{"formula": "CF2 adsorbed on bare TiC(100)", "case": "coverage 0.82 per nm², intact", "xc": "r²SCAN+rVV10", "shortest F-Ti bond length between adsorbate and surface [Å]": 2.43, "shortest C-Ti bond length between adsorbate and surface [Å]": 2.15, "shortest adsorbate C–surface C bond length [Å]": 1.43, "largest C-F bond length change upon adsorption [Å]": 0.129}
{"formula": "hexafluorobutadiene adsorbed on bare TiN(111), ending in Ti", "case": "intact molecule, surface coverage 1.08 nm^-2", "xc": "r²SCAN+rVV10", "remark": "the slab's magnetism is unchecked; the slab's magnetism is probably much exaggerated; at best metastable, as a reacted form is lower in r2SCAN+rVV10", "shortest F-Ti bond length between adsorbate and surface [Å]": 2.32, "largest C-F bond length change upon adsorption [Å]": 0.045, "largest Δr(C–C) upon adsorption [Å]": -0.012}